Simulation summary

According to DFT (r2SCAN), Te incorporated on the P sublattice (Te_P) in zinc blende GaP [F4̄3m, #216] has a Q_Bader(Te), q = +1 of -0.54 e.